Simulation summary

formula & space group & method & mass density [g/cc] & mean distance to the closest neighbouring atom [Å] & unit cell dimension a [Å] & c-axis length [Å] & average distance from the Ti site to its 6 nearest neighbors [Å] & expt. \\
\hline
anatase TiO2 & I41/amd & PBEsol & 3.896 & 1.930 & 3.773 & 9.564 & 1.948 & density 3.87 g/cm³ (anatase, specific gravity), a = 3.79, c = 9.51 Å (anatase) \\